Relaxed structures from a DFT study of interstitial Zr at the 30° Shockley partial in Si (Fd-3m)

They can include metastable forms and reference structures, such as a clean host or a free molecule. Learned potentials proposed many of the starting structures, and made any amorphous part.

The defect in the dipole's cell (Si576Zr, charge +1, net moment 1 μB), relaxed in r2SCAN:
577
Lattice="20.5541 -18.8822 0.9265 19.5229 18.8822 -0.7957 0 0 15.3992" pbc="T T T"
Si 11.997 9.029 -0.318
Si 27.568 9.823 -0.263
Si 16.5 5.889 -0.151
Si 25.378 6.679 -0.172
Si 25.361 9.026 -0.184
Si 14.236 9.809 -0.204
Si 14.267 12.177 -0.184
Si 16.549 3.533 -0.083
Si 23.219 3.534 -0.066
Si 23.17 5.886 -0.122
Si 18.725 6.669 -0.122
Si 18.709 9.025 -0.139
Si 20.932 9.808 -0.135
Si 20.942 12.164 -0.109
Si 16.508 12.954 -0.12
Si 23.161 12.951 -0.134
Si 16.567 15.313 -0.05
Si 23.198 15.307 -0.07
Si 21.013 2.742 -0.042
Si 18.809 16.108 -0.024
Si 12.38 -0.411 0.14
Si 18.91 -0.399 0.087
Si 14.551 0.389 0.069
Si 21.113 0.388 0.071
Si 12.423 -2.779 0.265
Si 25.742 -2.755 0.26
Zr 30.388 -0.975 0.27
Si 28.065 -6.669 0.404
Si 10.289 -6.036 0.434
Si 10.285 -3.727 0.435
Si 30.323 -5.916 0.51
Si 30.334 -3.548 0.487
Si 8.05 -6.727 0.554
Si 5.881 -2.773 0.668
Si 32.671 -2.728 0.808
Si 5.956 -0.392 0.845
Si 3.792 0.41 0.935
Si 39.56 -0.407 1.063
Si 32.864 -0.347 1.149
Si 37.372 0.402 1.106
Si 4.067 2.765 1.159
Si 6.335 3.53 1.241
Si 6.378 5.894 1.318
Si 33.119 3.596 1.426
Si 33.131 5.939 1.472
Si 8.627 6.646 1.518
Si 28.701 6.713 1.611
Si 28.69 9.053 1.632
Si 10.878 9.83 1.583
Si 9.188 -0.625 1.715
Si 10.951 2.694 1.68
Si 30.911 2.848 1.687
Si 13.137 5.88 1.681
Si 26.501 5.904 1.74
Si 15.36 9.03 1.735
Si 13.174 3.516 1.762
Si 26.536 3.552 1.788
Si 19.841 5.882 1.812
Si 15.368 6.668 1.758
Si 22.058 6.666 1.804
Si 22.039 9.018 1.787
Si 17.592 9.81 1.782
Si 24.253 9.802 1.751
Si 17.612 12.169 1.808
Si 24.256 12.15 1.773
Si 19.841 12.954 1.825
Si 17.677 2.744 1.865
Si 24.342 2.747 1.858
Si 19.894 3.528 1.872
Si 19.893 15.311 1.894
Si 22.118 16.108 1.878
Si 15.595 -0.401 2.043
Si 22.261 -0.401 1.991
Si 28.624 -0.331 2.036
Si 11.247 0.368 2.036
Si 17.799 0.392 2.008
Si 24.464 0.394 1.959
Si 17.971 -16.112 2.088
Si 20.197 -15.316 2.072
Si 20.243 -12.959 2.147
Si 20.171 -3.537 2.116
Si 15.724 -2.755 2.129
Si 22.387 -2.753 2.125
Si 15.821 -12.163 2.198
Si 22.473 -12.176 2.165
Si 15.82 -9.812 2.227
Si 22.488 -9.816 2.196
Si 18.036 -9.028 2.19
Si 24.721 -9.036 2.245
Si 18.012 -6.675 2.179
Si 24.708 -6.672 2.225
Si 13.571 -5.907 2.241
Si 20.229 -5.892 2.171
Si 13.527 -3.554 2.191
Si 26.905 -3.514 2.218
Si 11.388 -9.067 2.347
Si 26.942 -5.881 2.307
Si 9.172 -2.885 2.326
Si 29.138 -2.687 2.348
Si 29.2 -9.853 2.405
Si 11.376 -6.729 2.369
Si 30.847 0.599 2.391
Si 31.462 -6.671 2.486
Si 6.945 -5.957 2.498
Si 6.964 -3.619 2.543
Si 33.705 -5.902 2.655
Si 33.758 -3.534 2.748
Si 7.259 0.365 2.693
Si 36.019 -2.765 2.807
Si 2.724 -0.406 2.853
Si 0.535 0.401 2.902
Si 36.235 -0.404 2.997
Si 34.055 0.428 3.105
Si 7.48 2.706 3.148
Si 34.202 2.792 3.314
Si 32.031 6.715 3.421
Si 9.749 3.432 3.536
Si 9.754 5.824 3.477
Si 29.79 6.03 3.55
Si 11.996 9.026 3.537
Si 29.789 3.723 3.564
Si 11.989 6.646 3.579
Si 14.233 9.815 3.647
Si 27.584 9.808 3.585
Si 14.317 2.736 3.729
Si 27.638 2.816 3.73
Si 16.495 5.884 3.7
Si 23.18 5.884 3.726
Si 18.72 6.666 3.728
Si 25.39 6.677 3.675
Si 18.708 9.023 3.709
Si 25.369 9.027 3.665
Si 20.932 9.808 3.714
Si 14.257 12.185 3.67
Si 20.948 12.165 3.738
Si 16.498 12.959 3.732
Si 23.17 12.953 3.713
Si 21.023 2.743 3.806
Si 16.542 3.526 3.769
Si 23.23 3.53 3.783
Si 16.554 15.319 3.808
Si 23.219 15.31 3.774
Si 18.793 16.109 3.83
Si 18.95 -0.397 3.925
Si 25.508 -0.397 3.936
Si 21.152 0.39 3.911
Si 21.28 -16.114 3.99
Si 16.892 -15.308 4.038
Si 23.521 -15.32 4.017
Si 19.052 -2.75 4.03
Si 12.227 -0.43 4.046
Si 14.439 0.386 3.95
Si 27.665 0.463 3.976
Si 16.919 -12.953 4.107
Si 23.577 -12.961 4.093
Si 19.139 -12.169 4.08
Si 19.145 -9.813 4.112
Si 21.37 -9.032 4.117
Si 21.348 -6.675 4.104
Si 16.901 -5.893 4.105
Si 23.574 -5.896 4.135
Si 16.846 -3.541 4.054
Si 23.523 -3.539 4.069
Si 12.416 -2.776 4.122
Si 25.746 -2.744 4.113
Si 25.819 -12.188 4.159
Si 12.51 -9.836 4.242
Si 25.843 -9.82 4.183
Si 14.714 -9.03 4.162
Si 14.692 -6.681 4.154
Si 28.083 -9.041 4.301
Si 28.092 -6.661 4.257
Si 10.246 -5.917 4.291
Si 10.227 -3.556 4.297
Si 30.356 -3.461 4.306
Si 8.048 -6.728 4.405
Si 30.331 -5.848 4.364
Si 5.923 -2.792 4.51
Si 6.137 -0.43 4.631
Si 32.629 -2.726 4.657
Si 3.931 0.392 4.737
Si 30.891 0.597 4.811
Si 39.477 -0.404 4.932
Si 32.966 -0.396 5.021
Si 37.275 0.401 4.985
Si 4.087 2.756 4.997
Si 6.349 3.52 5.073
Si 6.386 5.888 5.158
Si 33.128 3.62 5.261
Si 33.137 5.956 5.328
Si 30.925 2.869 5.397
Si 8.632 6.645 5.363
Si 10.877 9.837 5.433
Si 10.924 2.68 5.544
Si 13.128 5.868 5.535
Si 28.697 6.722 5.514
Si 28.689 9.059 5.508
Si 13.159 3.501 5.617
Si 26.496 5.913 5.604
Si 15.361 6.661 5.608
Si 22.06 6.665 5.649
Si 15.358 9.025 5.582
Si 22.039 9.017 5.635
Si 17.591 9.807 5.629
Si 24.253 9.8 5.599
Si 24.252 12.147 5.626
Si 17.682 2.745 5.711
Si 24.336 2.749 5.721
Si 19.897 3.529 5.719
Si 26.527 3.564 5.661
Si 19.844 5.883 5.659
Si 17.614 12.166 5.651
Si 19.844 12.954 5.669
Si 19.901 15.311 5.734
Si 22.127 16.109 5.716
Si 15.63 -0.401 5.849
Si 28.965 -0.38 5.78
Si 17.825 0.393 5.83
Si 17.955 -16.115 5.948
Si 20.184 -15.319 5.929
Si 22.238 -0.403 5.867
Si 24.431 0.396 5.858
Si 20.235 -12.961 5.999
Si 15.827 -12.154 6.048
Si 22.465 -12.175 6.017
Si 22.485 -9.815 6.046
Si 18.038 -9.025 6.042
Si 18.012 -6.673 6.033
Si 20.229 -5.891 6.023
Si 13.532 -3.557 6.04
Si 20.172 -3.537 5.967
Si 15.728 -2.755 5.97
Si 22.388 -2.754 5.976
Si 11.093 0.348 5.986
Si 15.822 -9.806 6.078
Si 24.719 -9.037 6.095
Si 24.71 -6.674 6.073
Si 13.576 -5.909 6.084
Si 26.91 -3.52 6.072
Si 11.389 -9.069 6.173
Si 11.38 -6.732 6.171
Si 26.944 -5.886 6.151
Si 29.147 -2.713 6.151
Si 29.203 -9.854 6.252
Si 31.451 -6.663 6.325
Si 9.147 -2.875 6.303
Si 6.94 -5.961 6.352
Si 6.948 -3.624 6.421
Si 33.694 -5.899 6.515
Si 33.739 -3.53 6.595
Si 2.775 -0.403 6.641
Si 7.099 0.394 6.643
Si 36.001 -2.764 6.667
Si 0.578 0.401 6.7
Si 36.16 -0.4 6.912
Si 9.147 -0.623 6.957
Si 33.956 0.426 7.027
Si 7.452 2.724 7.017
Si 34.163 2.787 7.165
Si 9.747 5.83 7.33
Si 32.03 6.72 7.276
Si 9.734 3.442 7.391
Si 29.847 3.548 7.402
Si 29.831 5.909 7.396
Si 11.986 6.648 7.43
Si 11.996 9.027 7.383
Si 27.568 9.825 7.438
Si 16.5 5.889 7.548
Si 25.377 6.682 7.53
Si 25.361 9.028 7.517
Si 14.235 9.809 7.494
Si 14.265 12.176 7.512
Si 14.331 2.736 7.575
Si 27.656 2.77 7.572
Si 16.549 3.533 7.616
Si 23.22 3.533 7.637
Si 23.17 5.886 7.579
Si 18.725 6.669 7.576
Si 18.709 9.025 7.558
Si 20.932 9.807 7.563
Si 20.944 12.164 7.588
Si 16.506 12.952 7.577
Si 23.162 12.951 7.563
Si 16.569 15.311 7.646
Si 23.2 15.307 7.625
Si 27.826 0.422 7.698
Si 21.014 2.742 7.659
Si 18.81 16.107 7.673
Si 21.292 -16.115 7.831
Si 12.38 -0.411 7.84
Si 18.911 -0.398 7.787
Si 25.621 -0.4 7.756
Si 14.551 0.389 7.769
Si 21.116 0.389 7.772
Si 16.866 -15.315 7.894
Si 23.532 -15.324 7.856
Si 23.581 -12.965 7.935
Si 19.133 -12.173 7.933
Si 16.837 -3.538 7.904
Si 23.526 -3.538 7.918
Si 19.044 -2.751 7.879
Si 16.91 -12.958 7.96
Si 25.824 -12.195 8.003
Si 19.145 -9.816 7.962
Si 25.844 -9.826 8.03
Si 14.708 -9.033 8.014
Si 21.369 -9.033 7.968
Si 14.681 -6.683 8.007
Si 21.351 -6.676 7.953
Si 16.892 -5.891 7.956
Si 23.577 -5.896 7.982
Si 12.423 -2.779 7.965
Si 25.752 -2.75 7.959
Si 12.494 -9.817 8.096
Si 28.083 -9.044 8.149
Si 28.088 -6.664 8.105
Si 10.29 -6.036 8.134
Si 10.286 -3.728 8.134
Si 30.323 -5.842 8.208
Si 30.333 -3.452 8.15
Si 8.05 -6.726 8.255
Si 5.884 -2.773 8.365
Si 32.605 -2.721 8.519
Si 5.959 -0.392 8.536
Si 3.796 0.411 8.622
Si 39.562 -0.407 8.75
Si 37.373 0.4 8.794
Si 4.069 2.764 8.855
Si 6.336 3.53 8.939
Si 32.833 -0.381 8.963
Si 6.378 5.894 9.016
Si 33.12 3.609 9.135
Si 33.136 5.948 9.18
Si 8.627 6.646 9.217
Si 28.7 6.719 9.317
Si 28.689 9.057 9.335
Si 10.877 9.837 9.279
Si 9.187 -0.625 9.413
Si 10.951 2.694 9.379
Si 30.914 2.872 9.369
Si 13.138 5.879 9.38
Si 26.501 5.909 9.441
Si 15.361 9.029 9.432
Si 24.252 9.807 9.449
Si 13.174 3.516 9.462
Si 26.539 3.557 9.492
Si 19.84 5.883 9.511
Si 15.368 6.668 9.457
Si 22.057 6.667 9.503
Si 22.038 9.02 9.486
Si 17.593 9.808 9.479
Si 17.615 12.166 9.503
Si 24.255 12.154 9.472
Si 19.844 12.953 9.521
Si 17.676 2.745 9.565
Si 24.345 2.748 9.562
Si 19.892 3.529 9.572
Si 19.901 15.309 9.587
Si 22.124 16.108 9.573
Si 15.594 -0.4 9.743
Si 22.267 -0.4 9.691
Si 28.838 -0.377 9.69
Si 11.246 0.368 9.736
Si 17.798 0.392 9.707
Si 24.473 0.394 9.66
Si 17.97 -16.115 9.787
Si 20.195 -15.318 9.771
Si 20.241 -12.962 9.846
Si 20.169 -3.537 9.812
Si 15.724 -2.754 9.828
Si 22.384 -2.753 9.817
Si 15.824 -12.157 9.901
Si 22.471 -12.179 9.864
Si 15.822 -9.808 9.927
Si 22.485 -9.82 9.895
Si 18.037 -9.026 9.89
Si 24.718 -9.042 9.943
Si 18.013 -6.674 9.878
Si 24.705 -6.68 9.923
Si 13.571 -5.906 9.942
Si 20.229 -5.891 9.869
Si 13.527 -3.553 9.891
Si 26.899 -3.532 9.923
Si 11.389 -9.064 10.05
Si 26.936 -5.894 10
Si 9.172 -2.884 10.025
Si 29.123 -2.709 10.003
Si 30.911 0.604 9.956
Si 29.202 -9.854 10.101
Si 11.376 -6.727 10.071
Si 31.455 -6.663 10.163
Si 6.945 -5.957 10.199
Si 6.964 -3.618 10.243
Si 33.706 -5.909 10.354
Si 33.759 -3.547 10.421
Si 7.256 0.366 10.391
Si 36.027 -2.775 10.504
Si 2.738 -0.406 10.541
Si 0.555 0.401 10.585
Si 36.311 -0.42 10.711
Si 34.149 0.385 10.803
Si 7.479 2.706 10.847
Si 34.209 2.762 11.006
Si 32.032 6.716 11.126
Si 9.749 3.433 11.235
Si 9.754 5.824 11.176
Si 11.997 9.028 11.23
Si 29.8 3.716 11.26
Si 29.793 6.025 11.251
Si 11.989 6.647 11.278
Si 14.236 9.811 11.346
Si 27.583 9.809 11.288
Si 14.317 2.736 11.429
Si 27.648 2.805 11.423
Si 16.494 5.884 11.4
Si 23.179 5.886 11.426
Si 18.72 6.667 11.428
Si 25.386 6.687 11.371
Si 18.708 9.024 11.408
Si 25.366 9.034 11.363
Si 20.931 9.809 11.414
Si 14.265 12.179 11.364
Si 20.948 12.166 11.438
Si 16.507 12.951 11.43
Si 23.17 12.954 11.413
Si 21.021 2.744 11.505
Si 16.542 3.527 11.469
Si 23.228 3.532 11.482
Si 16.571 15.309 11.497
Si 23.219 15.311 11.474
Si 18.808 16.106 11.524
Si 18.949 -0.396 11.623
Si 25.523 -0.399 11.637
Si 14.438 0.386 11.65
Si 21.151 0.391 11.606
Si 27.685 0.444 11.559
Si 21.284 -16.114 11.686
Si 16.892 -15.314 11.738
Si 23.524 -15.32 11.714
Si 19.052 -2.75 11.729
Si 12.226 -0.429 11.746
Si 16.92 -12.958 11.806
Si 23.578 -12.961 11.791
Si 19.139 -12.172 11.78
Si 19.144 -9.816 11.811
Si 21.368 -9.035 11.816
Si 21.345 -6.678 11.803
Si 16.902 -5.892 11.805
Si 23.569 -5.9 11.83
Si 16.846 -3.54 11.753
Si 23.505 -3.544 11.763
Si 12.416 -2.775 11.822
Si 25.722 -2.75 11.797
Si 25.821 -12.188 11.858
Si 12.511 -9.834 11.945
Si 25.843 -9.821 11.881
Si 14.714 -9.029 11.863
Si 14.692 -6.68 11.855
Si 28.091 -6.662 11.949
Si 28.085 -9.042 11.998
Si 10.246 -5.915 11.992
Si 30.33 -5.841 12.046
Si 10.226 -3.554 11.998
Si 30.358 -3.449 11.974
Si 8.048 -6.726 12.107
Si 5.922 -2.792 12.21
Si 32.648 -2.738 12.342
Si 6.136 -0.429 12.332
Si 3.929 0.393 12.437
Si 30.982 0.596 12.418
Si 39.536 -0.41 12.624
Si 33.037 -0.416 12.707
Si 37.359 0.399 12.671
Si 4.087 2.757 12.696
Si 6.35 3.52 12.773
Si 6.387 5.889 12.858
Si 33.139 3.603 12.955
Si 33.142 5.942 13.025
Si 30.939 2.848 13.088
Si 8.633 6.646 13.062
Si 10.879 9.838 13.128
Si 10.923 2.68 13.244
Si 13.128 5.869 13.234
Si 28.699 6.715 13.215
Si 28.69 9.054 13.209
Si 13.158 3.501 13.317
Si 26.524 3.575 13.337
Si 26.492 5.92 13.294
Si 15.362 6.661 13.309
Si 22.059 6.666 13.349
Si 15.359 9.024 13.282
Si 22.037 9.019 13.335
Si 17.592 9.806 13.33
Si 24.252 9.801 13.299
Si 24.251 12.149 13.327
Si 28.983 -0.366 13.392
Si 17.682 2.745 13.411
Si 24.337 2.749 13.418
Si 19.896 3.529 13.418
Si 19.843 5.883 13.359
Si 17.616 12.165 13.354
Si 19.845 12.953 13.371
Si 19.901 15.31 13.435
Si 22.128 16.109 13.418
Si 15.63 -0.401 13.548
Si 17.825 0.393 13.528
Si 24.427 0.394 13.545
Si 17.969 -16.116 13.643
Si 20.193 -15.316 13.627
Si 22.233 -0.402 13.563
Si 20.239 -12.96 13.698
Si 15.828 -12.158 13.746
Si 22.468 -12.175 13.716
Si 22.483 -9.817 13.745
Si 18.038 -9.027 13.742
Si 18.011 -6.674 13.733
Si 20.228 -5.892 13.722
Si 13.533 -3.557 13.74
Si 20.168 -3.538 13.667
Si 15.729 -2.755 13.67
Si 22.383 -2.754 13.674
Si 11.091 0.348 13.686
Si 15.822 -9.809 13.777
Si 24.717 -9.04 13.794
Si 24.701 -6.679 13.771
Si 13.576 -5.909 13.784
Si 26.935 -5.895 13.841
Si 26.858 -3.533 13.755
Si 29.073 -2.736 13.774
Si 29.203 -9.852 13.949
Si 11.389 -9.068 13.873
Si 11.379 -6.731 13.871
Si 31.464 -6.658 14
Si 9.146 -2.874 14.004
Si 6.938 -5.959 14.053
Si 6.946 -3.622 14.122
Si 33.71 -5.901 14.211
Si 33.769 -3.533 14.272
Si 7.095 0.394 14.346
Si 36.031 -2.765 14.352
Si 2.783 -0.403 14.35
Si 0.59 0.4 14.411
Si 36.256 -0.409 14.577
Si 9.144 -0.622 14.659
Si 34.075 0.405 14.673
Si 7.45 2.725 14.718
Si 34.179 2.772 14.857
Si 9.747 5.83 15.03
Si 32.028 6.713 14.969
Si 9.734 3.442 15.091
Si 29.858 3.52 15.1
Si 29.834 5.89 15.094
Si 11.985 6.648 15.129
Si 27.646 2.797 15.246
Si 14.331 2.736 15.275
Si 25.594 -0.413 15.448
Si 27.763 0.46 15.369
Si 21.295 -16.115 15.532
Si 16.874 -15.315 15.589
Si 23.534 -15.323 15.557
Si 23.582 -12.964 15.636
Si 19.136 -12.173 15.632
Si 16.837 -3.539 15.605
Si 23.516 -3.54 15.619
Si 19.044 -2.751 15.581
Si 16.914 -12.959 15.657
Si 25.825 -12.195 15.703
Si 19.145 -9.816 15.662
Si 25.841 -9.827 15.729
Si 14.707 -9.036 15.712
Si 21.369 -9.033 15.668
Si 14.681 -6.685 15.707
Si 21.35 -6.676 15.653
Si 16.891 -5.893 15.656
Si 23.576 -5.896 15.682
Si 12.493 -9.822 15.793
Si 28.081 -9.05 15.848
